## WS2, 2D sheet, two layers, parallel, S over W
DFT (r2SCAN) results
remark: doubtful
E_vac − E_VBM: 5.46 eV

## Bi2Se3, 2D sheet, two layers, turned 180°, Se over Se
PBE+D4 results
E_vac − E_VBM: 5.72 eV

## InGaSeTe, 2D sheet, two layers, parallel, Se over a hollow
r2SCAN+rVV10 results
remark: doubtful
E_vac − E_VBM: 4.97 eV

## MoS2, 2D sheet
MS2 results
E_vac − E_VBM: 6.06 eV

## GaS, 2D sheet, two layers, turned 180°, S over a hollow
vdW-DF-cx results
E_vac − E_VBM: 6.04 eV

## WSe2, 2D sheet, two layers, parallel, Se over Se
r2SCAN+rVV10 results
E_vac − E_VBM: 5.29 eV

## BiSbSe3, 2D sheet, two layers, turned 180°, Se over Sb
HSE06+D3(BJ) results
remark: doubtful
E_vac − E_VBM: 5.56 eV

## ZrSSe, 2D sheet
HSEsol results
remark: doubtful
E_vac − E_VBM: 6.35 eV

## BiSbTe3, 2D sheet, two layers, parallel, Te over a deeper Te
PBEsol+D3(BJ) results
remark: doubtful
E_vac − E_VBM: 4.80 eV

## PbI2, 2D sheet, two layers, parallel, I over I
PBE+D3(BJ) results
E_vac − E_VBM: 6.21 eV

## ZrAsBr, 2D sheet, two layers, parallel, As over As
PBE+D3(BJ) results
remark: doubtful
E_vac − E_VBM: 4.59 eV

## PtS2, 2D sheet, two layers, parallel, S over S
HSE06@PBE results
E_vac − E_VBM: 6.60 eV

## PtO2, 2D sheet
PBE+D3(BJ) results
E_vac − E_VBM: 7.00 eV

## VTe2, 2D sheet
rev-vdW-DF2 results
E_vac − E_VBM: 5.25 eV

## SnS2, 2D sheet, two layers, parallel, S over S
HSEsol results
E_vac − E_VBM: 7.37 eV

## BiSbSeTe2, 2D sheet
PBE+D3(BJ) results
remark: doubtful
E_vac − E_VBM: 5.52 eV

## InGaSTe, sheet, two layers, turned 180°, S over Ga
PBE+D3(BJ) results
remark: doubtful
E_vac − E_VBM: 4.72 eV

## PbBr2, sheet
DFT (r2SCAN) results
E_vac − E_VBM: 7.34 eV

## SnZnTe2, sheet, two layers, turned 180°, Te over a hollow
r2SCAN+D3(BJ) results
remark: doubtful
E_vac − E_VBM: 5.90 eV

## InS, 2D sheet, two layers, parallel, S over S
revPBE results
E_vac − E_VBM: 6.12 eV

## NiClBr, 2D sheet, two layers, turned 180°, Cl over Cl
PBE+D3(BJ) results
remark: doubtful
E_vac − E_VBM: 5.44 eV

## SnSSe, sheet, two layers, turned 180°, Se over S
PBE0@PBE results
remark: doubtful
E_vac − E_VBM: 7.23 eV

## Bi2SeTe2, 2D sheet, two layers, parallel, Te over Se
hybrid DFT (HSE06) results
E_vac − E_VBM: 5.27 eV

## PtSe2, sheet, two layers, turned 180°, Se over a deeper Se
HSE06@PBE results
remark: doubtful
E_vac − E_VBM: 5.14 eV